First-principles data

According to DFT-PBEsol, In₃Ga₂P₃As₂ [Imm2] (under biaxial strain of -1% in the (001) plane) has a strain energy of 1.497 meV per atom and an average in-plane normal stress (+ tensile, − compressive) of -1.001 GPa. At the GFN1-xTB (tight binding) level, 2H-WSe2 [P63/mmc] (+3.6% shear strain between [11-20] and [1-100]) shows a strain energy of 6.038 meV per atom and a stress in shear of 2.850 GPa. According to DFT-PBEsol, InAl₄As₂Sb₃ [Cm] (ε_[010] = +2%, uniaxial) has a strain energy of 2.614 meV per atom and a uniaxial stress σ (positive in tension) of 1.519 GPa. According to DFT (LDA), In₂GaAlSb₃As [P1] (under biaxial strain of -2% in the (001) plane) has a strain energy of 6.166 meV per atom and an average in-plane normal stress (+ tensile, − compressive) of -1.736 GPa. According to r2SCAN+SOC, InAl₃P₂Sb₂ [Cm] (under biaxial strain of +2% in the (001) plane) has a strain energy of 7.374 meV per atom and an average in-plane normal stress (+ tensile, − compressive) of 2.244 GPa. According to DFT (r2SCAN), CuAgZnSiSTe₃ [P1] (under biaxial strain of -0.8% in the (001) plane) has a strain energy of 0.663 meV per atom and an average in-plane normal stress (+ tensile, − compressive) of -0.516 GPa. At the DFT (LDA) level, In₂NP [P3m1] (under biaxial strain of +1.5% in the (0001) plane) shows a strain energy of 3.959 meV per atom and an average in-plane normal stress (+ tensile, − compressive) of 2.110 GPa. According to WC, GeSi₂ [P3m1] (ε_[0001] = -1.2%, uniaxial) has a strain energy of 1.595 meV per atom and a uniaxial stress σ (positive in tension) of -2.018 GPa. According to PET-MAD-S 1.6+D3(BJ) (machine-learned potential), orthorhombic indium vanadate (under biaxial strain of -0.75% in the (100) plane) has a strain energy of 0.612 meV per atom and an average in-plane normal stress (+ tensile, − compressive) of -0.954 GPa. According to vdW-DF2, BeHg4Se5 [I-4] (-2% biaxial strain in the (001) plane) has a strain energy of 2.946 meV per atom and an average in-plane normal stress (+ tensile, − compressive) of -0.787 GPa. At the B3LYP level, Ba₂OsBiO₆ [R3̄] (ε_[11̄00] = -1.5%, uniaxial) (remark: not the ground state; doubtful: the cells may differ in a second way, such as a distortion that only some of them made, so their differences needn't come from the stated change) shows a strain energy of 0.069 meV per atom and a uniaxial stress σ (positive in tension) of -0.398 GPa. At the DFT (r2SCAN) level, Cd₅S₄Se [Cm] (ε_[010] = +4.5%, uniaxial) shows a strain energy of 7.347 meV per atom and a uniaxial stress σ (positive in tension) of 2.005 GPa. According to DFT (LDA), rhombohedral graphite (carbon) (under +3.38% shear between [11̄00] and [112̄0]) has a strain energy of 13.66 meV per atom and a stress in shear of 15.00 GPa. According to DFT-PBEsol, Mg2Zn2S3Te [Amm2] (-1.2% uniaxial strain along [010]) has a strain energy of 0.674 meV per atom and a uniaxial stress σ (positive in tension) of -0.782 GPa. At the DFT-PBEsol level, digallium pentatelluride [I4/m] (ε_[100] = +2.25%, uniaxial) shows a strain energy of 1.755 meV per atom and a uniaxial stress σ (positive in tension) of 0.958 GPa. At the r2SCAN+D3(BJ) level, In₂TeSe [Cm] (ε_[010] = +3%, uniaxial) shows a strain energy of 3.569 meV per atom and a uniaxial stress σ (positive in tension) of 1.273 GPa. According to Stillinger-Weber (force field), HgZn₄SSe₄ [R3m] (under biaxial strain of +0.5% in the (101̄0) plane) has a strain energy of 0.384 meV per atom and an average in-plane normal stress (+ tensile, − compressive) of 0.529 GPa. According to DFT (r2SCAN), cesium hexafluorobromate [R3̄m] (under biaxial strain of +0.75% in the (112̄0) plane) has a strain energy of 0.147 meV per atom and an average in-plane normal stress (+ tensile, − compressive) of 0.163 GPa. According to rVV10, O1-nickel dioxide (ε_[11̄00] = -0.8%, uniaxial) (remark: doubtful: it relaxed to a cell whose proportions differ from the given one's by over 8%) has a strain energy of 0.636 meV per atom and a uniaxial stress σ (positive in tension) of -2.424 GPa. At the SCAN+rVV10 level, bismuth oxyselenide [I4/mmm] (+3% equibiaxial strain in (110), other strain components zero) shows a strain energy of 18.44 meV per atom and an average in-plane normal stress (+ tensile, − compressive) of 5.235 GPa. At the WC level, CdZn₃Se₃Te [P3m1] (ε_[112̄0] = +1.5%, uniaxial) shows a strain energy of 0.724 meV per atom and a uniaxial stress σ (positive in tension) of 0.681 GPa. At the PET-OMat-S (machine-learned potential) level, Ag₃Ga [Pm3̄m] (under biaxial strain of -0.8% in the (111) plane) shows a strain energy of 1.034 meV per atom and an average in-plane normal stress (+ tensile, − compressive) of -1.187 GPa. At the DFT (r2SCAN) level, In₂BP₃ [I4̄m2] (ε_[001] = -3%, uniaxial) shows a strain energy of 6.657 meV per atom and a uniaxial stress σ (positive in tension) of -3.312 GPa. According to r2SCAN+D3(BJ), 1T-hafnium diselenide [P3̄m1] (under +3.6% shear between [11̄00] and [112̄0]) has a strain energy of 5.238 meV per atom and a stress in shear of 1.857 GPa.